| Crystal | Symmetry | Case | Method | Remark | Result |
|---|---|---|---|---|---|
| diamond (C) | - | Mg-Sn pair (MgC–SnC), charge +1, spin 1/2, about Cs symmetry, nucleus: C with 4 C at 1.53 to 1.54 Å, 2.37 Å from the atom with the most spin, mean of 2 alike | PBEsol on HSE06 geometries | - | isotropic ¹³C hyperfine coupling constant 6.54 MHz; b(¹³C) (where A∥ = a + 2b) 2.02 MHz; local spin population from Voronoi analysis 0.014 electrons |
| 4H-SiC | P63mc | Ti on Si's site next to interstitial N, 4H polytype, charge 0, spin 1/2, on the quasi-cubic site of Si, about Cs symmetry, nucleus: C with 4 Si at 1.85 to 1.90 Å, 2.56 Å from the atom with the most spin, mean of 2 alike | r2SCAN on HSE06 geometries | in a test radical the isotropic part was over 25% off the all-electron value | isotropic ¹³C hyperfine coupling constant 21.0 MHz; b(¹³C) (where A∥ = a + 2b) 3.93 MHz |